DFT results

out-diffusion of C at Si-terminated C49-TiSi2(021), axes a < c < b, 1.2 C atoms/nm², from its most stable site up to 2.37 Å deep to that on the surface by BEEF-vdW + harmonic transition-state theory on rescaled rev-vdW-DF2 geometries and vibrations (remark: not checked against measurements; the real surface would probably be partly covered by its own adatoms) → log10 of the rate coefficient in 1/s at 200 °C 6.6, log10 of the rate coefficient in 1/s at 300 °C 7.7, log10 of the rate coefficient in 1/s at 400 °C 8.6